First-principles data

Calculations on Si solute at the Σ19(331)[1-10] STGB in fcc Al (GB solute coverage = 1.15 atoms nm⁻²) with RPBE (remark: the same calculation in r2SCAN missed its lab check) yield a segregation energy at the most favorable segregation site, referenced to the lowest-energy bulk Al site (negative means segregation is favorable) of -0.25 eV.